First-principles data

monoclinic HfO2 in P21/c, C on O's site next to La on Hf's site, on the O site with 4 Hf neighbours at a mean 2.20 Å, net spin 0 μB at charge -1 and 1 μB at charge -2, in a metastable form at charge -2 | HSE06 | mass-weighted displacement ΔQ between the charge states (-1/-2): 5.68 amu^½ Å | largest displacement of an atom between the charge states (-1/-2): 0.53 Å
AlN(0001) with 3/4 ML of F (1 ML = one per top-layer Al atom), surface Al atom (bonded to F and 3 N; 1.7 Å below the adsorbate-free surface's top heavy atom; one of 2 alike) beside intact adsorbed WF6, surface coverage 1.00 nm⁻² | PBEsol ΔSCF on r²SCAN+rVV10 geometries (remark: its lab check passed, but had no case like this; the slab has an unscreened polarization field; the slab's own field lowers the top's lines by roughly 0.55 eV against the substrate's; a bond of the surface opens) | core-level Al 2p3/2 binding-energy shift (relative to the substrate's own line): -0.35 eV
alpha-Al2O3 in R-3c, interstitial W, net spin 0 μB at charge +4 and 1 μB at charge +3 | HSE06 (remark: the same atoms are lower as another defect; one charge is never the lowest (negative U); the spin is unsure; it has rearranged away from the named sites) | mass-weighted displacement ΔQ between the charge states (+4/+3): 1.83 amu^½ Å | largest displacement of an atom between the charge states (+4/+3): 0.15 Å
V_Ga near the interface of Si3N4 on the polar faces of Al0.25Ga0.75N, distance into Al0.25Ga0.75N from interface 1 of 5.8 Å, interface 1 being the metal-polar (0001) face of Al0.25Ga0.75N against Si3N4, neighbours 4 N | r2SCAN (remark: one site in one model; the same calculation in HSE06 missed its lab check) | effective correlation energy U (charge -1): 0.35 eV | effective correlation energy U (charge -2): 0.48 eV
an O vacancy holding one H in amorphous In-Ga oxide (In:Ga = 1:1), mean over sites | DD-PBE0 + transition-state theory with r²SCAN prefactors (remark: a learned potential made the glass; not checked against measurements; in r2SCAN it would probably ionise first at some sites) | log10 of the lowest-barrier hop's rate per second (charge +1, H moves among the metals, at 100 °C): -7.3 | log10 of the lowest-barrier hop's rate per second (charge +1, H moves among the metals, at 250 °C): -1.4
Hf substituting for Ti in amorphous Ti42Si8N50, mean across local environments, one per site | RPBE on r²SCAN geometries (remark: not checked against measurements; a learned potential made the glass) | substitution energy (against bulk Hf and bulk Ti): 0.16 eV
Zn2SnO4 (P4122), with 25% of Sn replaced by Sb (3.1 × 10^21 cm^-3), neutral dopants on a regular lattice, r2SCAN cell of the dopant-free crystal, SOC off | LAK on r²SCAN geometries (remark: the same calculation in HSE06 missed its lab check) | rise of the absorption edge (undoped host with as many electrons in rigid bands): 1.902 eV | optical effective mass (undoped host with as many electrons in rigid bands): 0.575 m_e | unscreened plasma energy (undoped host with as many electrons in rigid bands): 2.72 eV
Th diffusion along the Σ3 (112)[1-10] symmetric tilt grain boundary in fcc Ir | r2SCAN (remark: this method missed its lab check) | activation energy including any defect formation (along [1-10]): 2.73 eV | activation energy including any defect formation (along [11-1]): 3.57 eV | activation energy in the easiest direction minus the bulk's: -0.26 eV | activation energy in the easiest direction minus the bulk's, plus the segregation energy: -2.46 eV
clean GaN(10-10), reaction NH3(g) → NH2* + H* (dissociative adsorption; NH2 goes to the B atom and H to the N atom) at two bonded surface atoms (bare B and bare N), 1.32 nm² cell | transition-state theory on RPBE//r²SCAN+rVV10 (remark: r2SCAN+rVV10 missed its lab check on barriers; a higher saddle may lie on the way; the adsorbed state is at another site) | log10 of the rate constant of crossing the barrier in s⁻¹ (from the adsorbed state, 700 °C): 4.5 | log10 of the rate constant of crossing the barrier in s⁻¹ (from the adsorbed state, 900 °C): 6.0 | log10 of the rate constant of crossing the barrier in s⁻¹ (from the adsorbed state, 1100 °C): 7.0
amorphous oxide of In and Ga in the atomic ratio 1:5, O atom (neighbours Ga at 1.85 Å (which has 4 O), Ga at 1.89 Å (4 O), Ga at 1.94 Å (3 O); 3.32 Å from the defect) at an O vacancy with one H 2.1 Å away (charge 0; as H on metal; the missing O was bonded to 3 Ga; the metals nearest to the vacant site are Ga at 1.7 Å, Ga at 2.2 Å, Ga at 2.4 Å, Ga at 3.2 Å and Ga at 3.4 Å) | r2SCAN (remark: a learned potential made the glass; this form is never the stable one in HSE06) | net s spin on the atom (in its PAW sphere): 0.010 electrons | net p spin on the atom (in its PAW sphere): 0.050 electrons
gaseous TaCl5(CO), name: carbonylpentachlorotantalum | binary-encounter-Bethe (BEB) theory on G0W0 levels//ωB97X-D3(BJ) (remark: not checked against measurements) | electron-impact ionization rate coefficient (Maxwellian electrons, kT = 2 eV): 4.1e-16 m³/s | electron-impact ionization rate coefficient (Maxwellian electrons, kT = 3 eV): 4.1e-15 m³/s | electron-impact ionization rate coefficient (Maxwellian electrons, kT = 5 eV): 3e-14 m³/s | electron-impact ionization rate coefficient (Maxwellian electrons, kT = 10 eV): 1.7e-13 m³/s
amorphous oxide with a metal composition of In:Ga:Zn = 3:1:2, O atom (bonded to 2 In and 2 Zn; 2.61 Å from the defect) (the lower in coupling of 2 such) at interstitial H (charge -1; as H on metal; nearest metals In at 1.9 Å, In at 2.0 Å, Zn at 2.3 Å, Zn at 2.8 Å and In at 3.2 Å) | LAK on r²SCAN geometries (remark: such values missed their lab check; a learned potential made the glass; usually not the lowest form at this charge) | quadrupole coupling C_Q of ¹⁷O: -1.81 MHz